With r2SCAN+rVV10, we obtain for the reaction Hf-O-H* + Ti(OMe)4 → Hf-O-Ti(OMe)3* + MeOH (next cycle's ligand exchange; following O-H* + HfCl4 → O-HfCl3* + HCl and then O-HfCl3* + H2O → O-HfCl2(OH)* + HCl and then O-HfCl2(OH)* + H2O → O-HfCl(OH)2* + HCl and then O-HfCl(OH)2* + H2O → O-Hf(OH)3* + HCl; the grafted Hf is bonded to one O and one OH of the surface) on α-cristobalite SiO2(101) with 4.9 single silanols per nm² (1.63 nm² cell) a bond distance of the new Ti-O bond in the product state of 1.79 angstrom.
With r2SCAN+rVV10, we obtain for the reaction O-H* + (O)2Ti(OiPr)2* → (O)3Ti(OiPr)* + iPrOH (later ligand exchange; following O-H* + Ti(OiPr)4 → O-Ti(OiPr)3* + iPrOH and then O-H* + O-Ti(OiPr)3* → (O)2Ti(OiPr)2* + iPrOH; the grafted Ti is bonded to two O of the surface) on hydroxylated anatase TiO2(001) with 4.7 terminal OH/nm² (1.28 nm² cell) (remark: may be largely strain) a bond distance of the new Ti-O bond in the product state of 1.94 angstrom.
Calculations on the reaction O-H* + TiCl4 → O-TiCl3* + HCl on non-crystalline Al2O3 with 7.2 surface OH groups per square nanometer (1.11 nm² cell) with r2SCAN+rVV10 (remark: one patch of a glass that a learned potential made; other bonds change too; the slab has a lower form) yield a product-state length of the newly formed Ti–O bond of 1.71 angstrom.
Calculations on the reaction O-H* + TiCl4 → O-TiCl3* + HCl (first ligand exchange) on hydroxylated wurtzite ZnO(10-10), with 3.0 terminal OH, 3.0 bridging OH and 3.0 H2O per nm² (1.34 nm² cell) with r2SCAN+rVV10 (remark: other bonds change too) yield a bond distance of the new Ti-O bond in the product state of 1.71 angstrom.